Computed values

At the r2SCAN + SOC level, valence-band holes in Sb2O2(SO4) in P21212, orthorhombic shows a 600 K Seebeck coefficient when doped to 1e+18 carriers per cubic centimeter of 763 uV/K, a 600 K Seebeck coefficient when doped to 1e+19 carriers per cubic centimeter of 564 uV/K, a 600 K Seebeck coefficient when doped to 1e+20 carriers per cubic centimeter of 366 uV/K and a 600 K Seebeck coefficient when doped to 1e+21 carriers per cubic centimeter of 168 uV/K. At the HSE06 + SOC level, CB electrons in Na3MoO3F3 in R3, rhombohedral shows a 600 K Seebeck coefficient when doped to 1e+18 carriers per cubic centimeter of -719 uV/K, a 600 K Seebeck coefficient when doped to 1e+19 carriers per cubic centimeter of -521 uV/K, a 600 K Seebeck coefficient when doped to 1e+20 carriers per cubic centimeter of -324 uV/K and a 600 K Seebeck coefficient when doped to 1e+21 carriers per cubic centimeter of -136 uV/K.